According to r2SCAN+SOC, Cd₃Sn₃BiAs₂Sb₃ [Cm] has a theoretical band gap Eg of 0.00 eV.

According to PET-OMat-S (machine-learned potential), CaY3 [P4/mmm] has a V/N of 34.7 Å³/atom.

According to r²SCAN, the tantalum rhenium molybdenum phosphide TaRe₂MoP₄ [P3m1] has a mass per unit volume of 11.02 g/cm3, a ⟨dNN⟩ of 2.440 Å, a unit-cell parameter a of 3.275 Å, a length of lattice vector c of 12.54 Å and a ⟨d⟩ from the Re site to its 6 NNs of 2.430 Å.

According to PET-OMAD-S (machine-learned potential), intermetallic BaCaPd₂Al₄ [Amm2] has a polycrystalline shear modulus in the Voigt-Reuss-Hill approximation of 31.34 GPa, a VRH Young's modulus of 78.44 GPa, a VRH Poisson's ratio of 0.252, a polycrystalline longitudinal elastic wave velocity vl of 4.469 km s⁻¹, a vt (polycrystal) of 2.575 km s⁻¹ and a Debye temperature (elastic) of 304.4 K.

At the r²SCAN level, intermetallic TiV₂Ir [F4̄3m] shows an electronic DOS in a window of about ±0.2 eV centered on the Fermi energy of 0.749 states/eV per atom, a mean magnitude of the group velocity on the Fermi surface of 3.683 10⁵ m/s, an intraband plasma frequency ωp (isotropic average) of 4.840 eV and a direction-averaged ρλ of 10.56 10⁻¹⁶ Ω m².

At the r²SCAN level, Al5PAs2Sb2 [Imm2] shows a hole effective mass (harmonic mean over directions) of 0.256 m₀.

At the rev-vdW-DF2 level, intermetallic Nb₃IrPt₂ [P4/mmm] shows an electronic DOS in a window of about ±0.2 eV centered on the Fermi energy of 0.686 states/eV per atom.

According to r²SCAN, GaAl3N3P [Amm2] (at 10 GPa) has a V/N of 12.0 Å³/atom.

According to r²SCAN, the calcium lanthanum sulfide CaLaS₂ [R3̄m] has a (ρλ)_ab of 17.05 10⁻¹⁶ Ω m² and a ρ0 × λ (∥ c) of 24.84 10⁻¹⁶ Ω m².

At the LDA level, intermetallic Ta₂RuRh [Fm3̄m] (remark: doubtful: it includes the strain energy of another functional's geometry) shows an E_f of -0.22 eV/atom.

According to HSE, intermetallic Ta₃Ni [P4/mmm] has a lowest Γ-point phonon frequency excluding acoustic modes (imaginary reported as negative) of 83.10 cm⁻¹.

According to SevenNet-l3i5 (machine-learned potential), intermetallic MnPtNi₄ [Cmmm] has a lowest Γ-point phonon frequency excluding acoustic modes (imaginary reported as negative) of 117.2 cm⁻¹.